Calculated properties

Task: estimate the r2SCAN on HSE06 geometries result for Cd replacing Ga neighboring S replacing N (Cd_Ga–S_N) in wurtzite GaN (charge +1, spin 1/2, about C1 symmetry, nucleus: Ga with 4 N at 1.94 Å, 1.94 Å from the atom with the most spin) (remark: the isotropic part lacks core polarization; in a test radical the isotropic part was over 25% off the all-electron value).
Answer: isotropic ⁶⁹Ga hyperfine coupling a -70.4 MHz and axial ⁶⁹Ga hyperfine coupling b (A∥ = a + 2b) 1.70 MHz